Simulation summary

* SiI$_4$* → SiI$_3$* + I* on the Si/Ti-terminated C54-TiSi$_2$(131) surface (lattice parameters a < b < c): r²SCAN+rVV10//rev-vdW-DF2 (remark: the same calculation in rev-vdW-DF2 missed its lab check; it probably has a faster way to split; no saddle, as the path falls straight to the products; a reactant or product has no intact minimum) apparent activation energy along the proposed path, relative to the reactant in the gas phase -2.73 eV
* Al(C$_2$H$_5$)$_2$Br* → Al(C$_2$H$_5$)Br* + C$_2$H$_5$* on Al-terminated Al$_3$Ti(110): r²SCAN+rVV10//rev-vdW-DF2 (remark: the same calculation in rev-vdW-DF2 missed its lab check; no saddle, as the path falls straight to the products; a reactant or product has no intact minimum) apparent activation energy along the proposed path, relative to the reactant in the gas phase -1.56 eV
* ZnBr$_2$* → ZnBr* + Br* on Mo(110): rev-vdW-DF2 (remark: this method missed its lab check; no saddle, as the path falls straight to the products; a reactant or product has no intact minimum) apparent activation energy along the proposed path, relative to the reactant in the gas phase -2.76 eV
* SiH$_2$(CH$_3$)$_2$* → SiH(CH$_3$)$_2$* + H* on Ir(111): rev-vdW-DF2 (remark: this method missed its lab check; it probably has a faster way to split; no saddle, as the path falls straight to the products; a reactant or product has no intact minimum) apparent activation energy along the proposed path, relative to the reactant in the gas phase -0.34 eV
* RhCl(PF3)2(a) → RhCl(PF3)(a) + PF3(a) on chlorine-precovered rhodium (111) at 2.5 Cl nm⁻², surface cell area 1.57 nm²: optB88-vdW//rev-vdW-DF2 (remark: the same calculation in rev-vdW-DF2 missed its lab check on clean surfaces' barriers; no saddle, as the path falls straight to the products) apparent activation energy along the proposed path, relative to the reactant in the gas phase -3.42 eV
* the reaction Al(C2H5)3* → Al(C2H5)2* + C2H5* on Al-terminated RuAl(100) precovered with 22.3 Ru per nm², 1.07 nm² cell: optB88-vdW//rev-vdW-DF2 (remark: the same calculation in rev-vdW-DF2 missed its lab check on clean surfaces' barriers; the program warned about an electronic state; the layer is metastable; no saddle, as the path falls straight to the products; a reactant or product has no intact minimum; further bonds break past the saddle) apparent activation energy along the proposed path, relative to the reactant in the gas phase -4.08 eV
* dissociation step Al(C$_2$H$_5$)$_3$(ad) → Al(C$_2$H$_5$)$_2$(ad) + C$_2$H$_5$(ad) on Al/Ni-terminated NiAl(110) precovered with 22.4 × 10¹⁴ Ni atoms/cm², 0.94 nm² surface supercell: rev-vdW-DF2 (remark: this method missed its lab check on clean surfaces' barriers; the surface itself rearranges; the program warned about an electronic state; the layer rearranges into a lower form than its reference; no saddle was found on the path; a reactant or product has no intact minimum; further bonds break past the saddle) apparent activation energy along the proposed path, relative to the reactant in the gas phase -2.73 eV, adsorbate-induced change in the proposed pathway's maximum energy with respect to the clean surface (gas reference) -1.75 eV
* dissociation of adsorbed Si$_2$H$_6$ into adsorbed SiH$_3$SiH$_2$ and H on the Ni/Si-terminated NiSi(111) surface: RPBE//rev-vdW-DF2 (remark: no saddle was found on the path; the top lies below the separated reactants or products) apparent activation energy along the proposed path, relative to the reactant in the gas phase 0.28 eV
* Zn(C$_2$H$_5$)$_2$* dissociation into Zn(C$_2$H$_5$)* and C$_2$H$_5$* on Co(0001): RPBE//rev-vdW-DF2 (remark: it probably has a faster way to split; no saddle, as the path falls straight to the products; a reactant or product has no intact minimum) apparent activation energy along the proposed path, relative to the reactant in the gas phase 0.12 eV
* Zn(C$_2$H$_5$)F* → Zn(C$_2$H$_5$)* + F* on W(110): r²SCAN+rVV10//rev-vdW-DF2 (remark: the same calculation in rev-vdW-DF2 missed its lab check; no saddle, as the path falls straight to the products; the top lies below the separated reactants or products) apparent activation energy along the proposed path, relative to the reactant in the gas phase -2.44 eV
* Zn(C$_2$H$_5$)Cl* → Zn(C$_2$H$_5$)* + Cl* on Ni(111): rev-vdW-DF2 (remark: this method missed its lab check; no saddle, as the path falls straight to the products; a reactant or product has no intact minimum) apparent activation energy along the proposed path, relative to the reactant in the gas phase -1.71 eV
* decomposition of Cl$_2$* to 2 Cl* on Si-terminated CoSi$_2$(111): RPBE//rev-vdW-DF2 (remark: no saddle, as the path falls straight to the products; a reactant or product has no intact minimum) apparent activation energy along the proposed path, relative to the reactant in the gas phase 0.11 eV